Calculated properties

- Al1 As6 Ga6 Sb1 (Cm): DFT (PBEsol) E_f -0.28 eV atom⁻¹